Simulation summary

| Formula | System | Method | Remark | Result |
|---|---|---|---|---|
| attack of H₃PO₄(aq) that breaks the Si–N bond of Si(NH₂)₂F-NHSiH₃ (a cluster representing silicon nitride) | 3 further explicit waters, etchant at 1 mol/L, associative path | DLPNO-CCSD(T)/CBS//B3LYP-D4 plus ωB97M-V/SMD solvation | this method missed its lab check | G_rel of the 3rd intermediate (adduct, T = 25 °C, zero at isolated reactants) -43.8 kJ mol⁻¹; G(TS4) − G(separated reactants) at 25 °C (TS4 involving 3 H transfers) -34.1 kJ mol⁻¹; ΔG(separated reactants → adduct Int4) at 25 °C -86.8 kJ mol⁻¹; Gibbs free energy at 25 °C of the fifth transition structure (breaking Si–N bond) referenced to the infinitely separated reactants -60.6 kJ mol⁻¹; ΔG_PC relative to isolated reactants (T = 25 °C) -85.8 kJ mol⁻¹ |
| aqueous-phase rupture of the Si–O linkage in SiF₃-OGe(OH)₃, a cluster mimicking the oxide on SiGe, by the OH⁻ anion | 3 further explicit waters, etchant at 1 mol/L, associative path | PBE0-D3(BJ)/SMD//B3LYP-D4 | this method missed its lab check | G_rel of the 3rd intermediate (adduct, T = 25 °C, zero at isolated reactants) -31.0 kJ mol⁻¹; ΔG_PC relative to isolated reactants (T = 25 °C) -74.0 kJ mol⁻¹ |
| aqueous cleavage of the Si-O bond of SiF2-O in the ring SiF2O(SiH2O)3 (a cluster model of SiO2) by acid hydrolysis with H3O⁺ | 3 further explicit waters, etchant at 1 mol/L, associative path | ωB97M-V/C-PCM//B3LYP-D4 | this method missed its lab check; probably too high, as the hydronium must stay beside the bond | G_rel of the 3rd intermediate (adduct, T = 25 °C, zero at isolated reactants) 88.9 kJ mol⁻¹; ΔG_PC relative to isolated reactants (T = 25 °C) 68.9 kJ mol⁻¹ |
| H₃O⁺-assisted hydrolysis of Si(OH)F₂–OSi(OH)₃ (a cluster mimicking SiO₂) at the Si–O bond in water | 3 further explicit waters, etchant at 1 mol/L, associative path | LC-ωPBE-D3(BJ)/SMD//B3LYP-D4 | this method missed its lab check; probably too high, as the hydronium must stay beside the bond | G_rel of the 3rd intermediate (adduct, T = 25 °C, zero at isolated reactants) 62.5 kJ mol⁻¹; ΔG(isolated reactants → Si–O cleavage TS4) at 25 °C 73.7 kJ mol⁻¹; ΔG_PC relative to isolated reactants (T = 25 °C) 47.2 kJ mol⁻¹ |
| OH⁻-mediated Si–N bond breaking in the Si(NH₂)F₂-N(SiH₃)₂ cluster model of silicon nitride in water | 3 further explicit waters, etchant at 1 mol/L, associative path | ωB97M-V/C-PCM//B3LYP-D4 | this method missed its lab check | G_rel of the 3rd intermediate (adduct, T = 25 °C, zero at isolated reactants) -62.5 kJ mol⁻¹; ΔG(separated reactants → adduct Int4) at 25 °C 1.5 kJ mol⁻¹; Gibbs free energy at 25 °C of the fifth transition structure (breaking Si–N bond) referenced to the infinitely separated reactants 4.9 kJ mol⁻¹; ΔG_PC relative to isolated reactants (T = 25 °C) -73.8 kJ mol⁻¹ |
| Si–O bond cleavage in SiF₃-OPO(OH)₂ (a cluster model of phosphosilicate glass) by HF in aqueous solution | 3 further explicit waters, etchant at 1 mol/L, associative path | PBE0-D3(BJ)/SMD//B3LYP-D4 | this method missed its lab check | G_rel of the 3rd intermediate (adduct, T = 25 °C, zero at isolated reactants) -18.3 kJ mol⁻¹; Gibbs free energy of TS4 (Si–O cleavage and H transfer) relative to the separated reactants at 25 °C -24.5 kJ mol⁻¹; ΔG_PC relative to isolated reactants (T = 25 °C) -34.5 kJ mol⁻¹ |
| Si–N bond cleavage in Si(NH₂)₃-NHSiH₃ (silicon nitride cluster model) via acid hydrolysis with aqueous H₃O⁺ | 3 further explicit waters, etchant at 1 mol/L, associative path | ωB97M-V/SMD//B3LYP-D4 | this method missed its lab check | G_rel of the 3rd intermediate (adduct, T = 25 °C, zero at isolated reactants) -24.5 kJ mol⁻¹; G(TS4) − G(separated reactants) at 25 °C (TS4 involving 3 H transfers) -11.3 kJ mol⁻¹; ΔG(separated reactants → adduct Int4) at 25 °C -95.8 kJ mol⁻¹; ΔG(INT5, adduct) at 25 °C relative to separated reactants -48.9 kJ mol⁻¹; Gibbs energy of the sixth transition state relative to the separated reactants (H transfer, 25 °C) -46.6 kJ/mol; Gibbs free energy of intermediate 6 (adduct) relative to the separated reactants at 25 °C -63.9 kJ mol⁻¹ |
| aqueous H₂O₂/H₃O⁺ oxidation of the In-As bond in the InAs model cluster In(OH)₂(H₂O)-AsH₂ | 3 further explicit waters, etchant at 1 mol/L, its parts already together, multistep oxidation | LC-ωPBE-D3(BJ)/SMD//B3LYP-D4 | this method missed its lab check; includes the metal's uptake of water; the metal may hold too few waters | Gibbs energy of the third intermediate relative to the separated reactants (with the bond whole and a new group other than water on the metal after the oxidant has split, 25 °C) -340.4 kJ/mol; ΔG_PC relative to isolated reactants (T = 25 °C) -345.9 kJ mol⁻¹ |
| H₂SO₄ attack on a Ge(OH)₃-OSiH₃ cluster representing oxidized SiGe with Ge–O bond rupture in aqueous medium | 3 further explicit waters, etchant at 1 mol/L, its parts already together, associative path | LC-ωPBE-D3(BJ)/SMD//B3LYP-D4 | this method missed its lab check | G_rel of the 3rd intermediate (adduct, T = 25 °C, zero at isolated reactants) 34.4 kJ mol⁻¹; ΔG(isolated reactants → Ge–O cleavage TS4) at 25 °C 45.3 kJ mol⁻¹; ΔG_PC relative to isolated reactants (T = 25 °C) 41.3 kJ mol⁻¹ |
| H₃O⁺-assisted hydrolysis of SiF₃–OSi(OH)₃ (a cluster mimicking SiO₂) at the Si–O bond in water | 3 further explicit waters, etchant at 1 mol/L, associative path | ωB97M-V/SMD//B3LYP-D4 | this method missed its lab check; probably too high, as the hydronium must stay beside the bond | G_rel of the 3rd intermediate (adduct, T = 25 °C, zero at isolated reactants) 59.9 kJ mol⁻¹; ΔG(isolated reactants → Si–O cleavage TS4) at 25 °C 66.4 kJ mol⁻¹; ΔG_PC relative to isolated reactants (T = 25 °C) 49.6 kJ mol⁻¹ |
| hydrolytic cleavage of the indium–arsenic bond of the InAs model compound In(OH)₂(H₂O)-AsH₂ facilitated by aqueous NH₃ | 3 further explicit waters, etchant at 1 mol/L, a path on which the metal first binds the new group | r2SCAN-D4/SMD//B3LYP-D4 | this method missed its lab check; includes the metal's uptake of water; the metal may hold too few waters | Gibbs energy of the third intermediate relative to the separated reactants (with the bond whole and no new group other than water on the metal, 25 °C) 34.6 kJ/mol; ΔG_PC relative to isolated reactants (T = 25 °C) 30.7 kJ mol⁻¹ |
| aqueous cleavage of the Si-O bond of SiF3-OAs(OH)2 (a cluster model of arsenic-doped oxide) by water (helped by H3PO4) | 3 further explicit waters, etchant at 1 mol/L, associative path | ωB97M-V/SMD//B3LYP-D4 | this method missed its lab check | G_rel of the 3rd intermediate (adduct, T = 25 °C, zero at isolated reactants) 26.1 kJ mol⁻¹; ΔG_PC relative to isolated reactants (T = 25 °C) 32.8 kJ mol⁻¹ |